DFT results

Calculations on an O atom (bonded to 2 Ga and 2 Zn; 2.71 Å from the defect) at interstitial H (charge -1; as H on metal; nearest metals Zn at 1.6 Å, Zn at 2.6 Å, Ga at 2.7 Å, Zn at 3.1 Å and In at 3.1 Å) in low-density a-InGaZnO4 (ρ = 5.24 g/cm³) with r2SCAN (remark: such values missed their lab check; a learned potential made the glass; usually not the lowest form at this charge) yield an oxygen-17 quadrupolar coupling C_Q of 3.06 MHz and a quadrupolar asymmetry of 0.40.